Simulation summary

With r²SCAN+rVV10, we obtain for a sheet of brucite H2MgO2 (P-3m1) (1 layer) an ionization potential (IP) of 4.80 eV.